Computed values

amorphous (Ta<sub>2</sub>O<sub>5</sub>)<sub>0.818</sub>(SiO<sub>2</sub>)<sub>0.182</sub>
functional: r2SCAN+rVV10
remark: a learned potential made the glass
dens.: 6.895 g cm⁻³
Young's modulus: 90.009 GPa
average cation CN: 5.408
average distance between bonded atoms: 1.924 Å
formation energy per atom: -3.010 eV atom⁻¹

amorphous (Al<sub>2</sub>O<sub>3</sub>)<sub>0.418</sub>(TiO<sub>2</sub>)<sub>0.411</sub>(HfO<sub>2</sub>)<sub>0.17</sub>
functional: r2SCAN+rVV10
remark: a learned potential made the glass
mass density ρ<sub>m</sub>: 4.36 g cm⁻³

amorphous Hf<sub>0.7</sub>Al<sub>0.22</sub>Zr<sub>0.08</sub>O<sub>1.15</sub>N<sub>0.493</sub>
functional: r2SCAN+rVV10
remark: a learned potential made the glass
mass density ρ<sub>m</sub>: 8.42 g cm⁻³

Ni<sub>60</sub>Fe<sub>13</sub>Cr<sub>5</sub>Si<sub>10</sub>B<sub>12</sub> glass
functional: r2SCAN meta-GGA
remark: a learned potential made the glass
mass density ρ<sub>m</sub>: 7.81 g cm⁻³